Calculated properties

r²SCAN gives the (310) surface of Ti4TaIr (space group C2/m) an electron work function of 4.4 eV.

r²SCAN predicts that orthorhombic Ba<sub>2</sub>Ni<sub>2</sub>CuN<sub>2</sub> (space group Cmce) has a calculated electronic band gap of 0.0 eV.